DFT results

Task: estimate the DD-r2SCANH result for Na substituting for K (site 2 of 2) in CsK2InCl6 in R3 (1 in 6).
Answer: theoretical max. energy gap near EF 7.560 eV and theoretical HOMO-LUMO gap 7.560 eV